r2SCAN+rVV10 run on InCmSe2 (No. 166) finished: net magnetisation = 0.00 μB per formula unit
r²SCAN run on Be8Mo3Ru (No. 156) finished: spectral position of the reflectivity minimum = 570 nm, reflectance R(λ_dip) = 55 %
r2SCAN+U run on Cs7Fe2O8 (No. 14) finished: 11 component of the elastic stiffness tensor in Voigt notation = 34.2 GPa, 12 component of the elastic stiffness tensor in Voigt notation = 17.6 GPa, 13 component of the elastic stiffness tensor in Voigt notation = 20.7 GPa, 22 component of the elastic stiffness tensor in Voigt notation = 47.5 GPa, 23 component of the elastic stiffness tensor in Voigt notation = 18.3 GPa, 33 component of the elastic stiffness tensor in Voigt notation = 48.1 GPa
r²SCAN run on BaLaCu2O5 (P4/mmm) finished: DOS at the Fermi level = 0.065 per eV per atom